Formula, Space group, Case, Method, Remark, Result, experiment
Cd2HgS2Te, Imm2, "neutral Cd vacancy, 30-atom cell, from the pure elements", SevenNet-0 (machine-learned potential), -, E_f 2.12 eV, -
La3Si2C2, I4/mmm, "(100) surface, 9.5 Å film", r2SCAN+SOC, doubtful: it includes the strain energy of another functional's geometry, surface formation energy 1.26 J m-2, -
nickel oxide, "Fm-3m, #225", -, PBEsol, "not the ground state; doubtful: the moment doesn't fit the electron count, so bands are partly filled on this k-mesh", electronic density of states near the Fermi level (within about 0.4 eV) 0.861 states/eV per atom; spin polarization near the Fermi level -20.36 %; maximum atom-resolved spin moment 0.998 μ_B, "ordered moment = 2 μB (rock salt, for Ni)"
Y₄AuCu₂Zn, "R-3m, #166", "lithium replacing gold (LiAu), substitution level 1/4", optB88-vdW, -, electronic density of states near the Fermi level (within about 0.4 eV) 0.799 states/eV per atom, -
Sn3SbBi3, P-1, "neutral Bi interstitial, 28-atom cell", LDA, -, electronic density of states near the Fermi level (within about 0.4 eV) 0.529 states/eV per atom, -
TaNb₄VC₃, "P3m1, #156", "oxygen replacing carbon (O_C) (next to 3 Nb and 3 V), substitution level 1/12", LDA, -, electronic density of states near the Fermi level (within about 0.4 eV) 0.495 states/eV per atom, -
Co3Si3Ge, Cm, -, r²SCAN, doubtful: the cell and its end members may not have kept one structure, enthalpy of mixing ΔH_mix from the C2/m end members Co₃Ge₄ and Co₃Si₄ -2.734 meV/atom, -
Y₃Sc₃In₂N₈, "R-3m, #166", "carbon replacing nitrogen (CN) (site 3 of 4), substitution level 1/24", HSE06, doubtful: it includes the strain energy of another functional's geometry, substitution energy E_sub 3.55 eV, -
ZrBrCl, -, 2D slab, LDA, -, computed largest spacing between adjacent energy levels near the Fermi level 0.467 eV; computed energy separation between the highest filled and lowest empty states 0.467 eV, -
Au₂Cu₂Sn₃Bi(11-20) surface, "P3m1, #156", 8.6 Å thick film, PBEsol, -, surface formation energy 0.79 J m-2, -
PtSeTe, "C2/m, #12", "neutral selenium vacancy (VSe), 36-atom cell, μi = μi(pure element)", PBEsol, -, E_f 1.99 eV, -
Fe₅Si(010) surface, "Cmmm, #65", 11.8 Å thick film, PET-OMat-S (machine-learned potential), -, surface formation energy 2.75 J m-2, -
SrRhBi, P21/m, "(010) surface, 4.5 Å film", HSE06, -, electron work function 3.24 eV, -
TaCu₂Al(110) surface, "P4/mmm, #123", 10.1 Å thick film, r²SCAN, -, electronic density of states near the Fermi level (within about 0.2 eV) 0.550 states/eV per atom, -
ordered In₀.₄Al₀.₆P, "C2, #5", "cadmium replacing indium (CdIn), substitution level 1/6", r²SCAN, -, lattice parameter along the a axis 12.57 Å; b 5.634 Å; lattice constant c 8.895 Å; average distance from the impurity site to the 4 nearest atoms 2.555 Å; relative change in mean atomic volume -0.066 %, -
ordered InP₀.₇₅As₀.₂₅, "Pmm2, #25", "antimony replacing arsenic (SbAs), substitution level 1/4", HSE06, doubtful: it includes the strain energy of another functional's geometry, substitution energy E_sub 0.56 eV, -
cesium silver indium chloride, "I4/mmm, #139", "tellurium replacing chlorine (TeCl), substitution level 1/18", r2SCAN+D4, -, computed largest spacing between adjacent energy levels near the Fermi level 0.640 eV; computed energy separation between the highest filled and lowest empty states 0.000 eV, -
NaCaClBr₂(100) surface, "Cmcm, #63", 8.2 Å thick film, WC, doubtful: it includes the strain energy of another functional's geometry, surface formation energy 0.38 J m-2, -
WV2IrO8, Imm2, "In substituting for V (site 2 of 2), 1 in 6", HSE12s, -, electronic density of states near the Fermi level (within about 0.4 eV) 0.001 states/eV per atom; total magnetization of the cell 7 μ_B; maximum atom-resolved spin moment 1.611 μ_B, -
Rb₄PtAs₂(11-20) surface, "R-3m, #166", 11.6 Å thick film, PBEsol, -, computed VBM–CBM gap 0.00 eV, -
Fe₃Pt₄Ni₅, "P-4m2, #115", "neutral carbon interstitial (Cᵢ), 48-atom cell, μi = μi(pure element)", PET-OMat-S (machine-learned potential), -, E_f 1.17 eV, -
ordered Mg₀.₅Cd₀.₅S(100) surface, "P-4m2, #115", 10.2 Å thick film, r²SCAN, -, electron affinity χ 3.68 eV, -
hcp nickel(10-11) surface, -, 9.4 Å thick film, vdW-DF2, -, net magnetic moment μ 0.68 Bohr magnetons per atom, -
CoCrFeO4, Imma, "Pb substituting for Fe, 1 in 4", r2SCAN+rVV10, not the ground state; doubtful: it includes the strain energy of another functional's geometry, substitution energy E_sub 1.75 eV, -